Compound  Symmetry  Method  Shear modulus μ [GPa]  Modulus of elasticity in tension [GPa]  Lateral contraction ratio ν  ρ [g/cm³]  Bulk modulus [GPa]  Universal anisotropy factor AU
MgHfZrPd  P4mm  r²SCAN  46.6  120  0.29  8.34  91.6  0.85
ZrCoBC  P4/nmm  r²SCAN  132  336  0.27  6.81  243  0.20
CsBiNb2O7  Pmc21  r²SCAN  39.6  98.1  0.24  6.19  61.1  0.76
SrCaSi  P4/nmm  r²SCAN  22.6  55.7  0.23  2.57  34.5  0.47